{"formula": "a-In–Ga–Zn–O with cation ratio In:Ga:Zn = 1:3:6", "case": "Zn atom (bonded to 4 O; 3.24 Å from the defect) at an O vacancy (charge 0; the missing O was bonded to 3 In and 1 Zn; nearest metals In at 2.0 Å, Zn at 2.4 Å, In at 2.5 Å, In at 2.5 Å and In at 3.0 Å)", "xc": "r2SCAN", "remark": "such values missed their lab check; a learned potential made the glass; it may ionize in a larger cell", "⁶⁷Zn quadrupolar coupling constant C_Q [MHz]": 20.3, "EFG tensor asymmetry": 0.44}
{"formula": "amorphous Ga-Zn oxide (Ga:Zn = 2:1)", "case": "Zn atom (bonded to 4 O; 3.93 Å from the defect) at interstitial H (charge -1; as a hydroxyl; nearest metals Zn at 2.3 Å, Ga at 2.4 Å, Ga at 2.5 Å, Ga at 2.7 Å and Ga at 2.8 Å)", "xc": "LAK on r2SCAN geometries", "remark": "such values missed their lab check; a learned potential made the glass; metals trap two of the electrons; includes a lasting rearrangement of the glass", "⁶⁷Zn quadrupolar coupling constant C_Q [MHz]": 35.2}
{"formula": "amorphous In-Zn mixed oxide with a molar In-to-Zn ratio of 1:5", "case": "Zn atom (neighbours O at 1.83, 1.86 and 1.95 Å; nearest metal Zn at 2.95 Å; 2.75 Å from the defect) at interstitial H (charge +1; as a hydroxyl; nearest metals Zn at 2.2 Å, Zn at 2.3 Å, Zn at 2.5 Å, Zn at 2.8 Å and Zn at 2.9 Å)", "xc": "HSE06 on r2SCAN geometries", "remark": "such values missed their lab check; a learned potential made the glass", "⁶⁷Zn quadrupolar coupling constant C_Q [MHz]": 58.8, "EFG tensor asymmetry": 0.42}
{"formula": "amorphous Ga-Zn oxide (Ga:Zn = 1:5)", "case": "Zn atom (with a share of the trapped electrons; neighbours O at 2.05, 2.06 and 2.14 Å; nearest metal Zn at 2.42 Å; 3.67 Å from the defect) at interstitial H (charge -1; as a hydroxyl; nearest metals Zn at 2.3 Å, Zn at 2.3 Å, Zn at 2.4 Å, Zn at 2.6 Å and Zn at 2.9 Å)", "xc": "HSE06 on r2SCAN geometries", "remark": "such values missed their lab check; a learned potential made the glass; it may ionize in a larger cell; metals trap two of the electrons, and in HSE06 such forms are almost never as stable as charge +1; includes a lasting rearrangement of the glass", "⁶⁷Zn quadrupolar coupling constant C_Q [MHz]": 35.1, "EFG tensor asymmetry": 0.04}